Calculated properties

scandium tantalum nitride (ScTaN2) (space group P6_3/mmc), (10-10)-oriented surface by the study of adsorption in HSE06 (starting from r2SCAN's structures) → HSE06 ΔE_ads(H) -1.12 eV, HSE06 ΔE_ads(Cl) -2.96 eV, HSE06 adsorption energy of H relative to that of Cl 1.85 eV
Ca-Rh compound CaRh3 (space group C2/m), (001)-oriented surface by the study of adsorption in HSE06 (starting from r2SCAN's structures) → HSE06 ΔE_ads(H) -0.688 eV